First-principles data

Within ωB97X-D3(BJ), gaseous CrI3 (name: chromium triiodide) is found to have a center–ligand internuclear distance R(Cr–I) of 2.454 Å and a ∠I–Cr–I of 120 degrees.